First-principles data

RhRb2Br2Cl4 [I4/mmm]
functional: r²SCAN+rVV10
absorption of a small sphere in water (400 to 700 nm): 4.8 μm²/μm³
absorption of a small sphere in water (700 to 1350 nm): 1.4 μm²/μm³